First-principles data

Task: estimate the HSE result for an O vacancy with added 2 F near the interface of SiO2 on the polar faces of Al0.25Ga0.75N (1.0 Å into the amorphous SiO2 from interface 1, the metal face, (0001), of Al0.25Ga0.75N against SiO2) (remark: one site in one model; one charge is only metastable; this method missed its lab check).
Answer: defect transition level (+1/0) above EV of Al0.25Ga0.75N -0.72 eV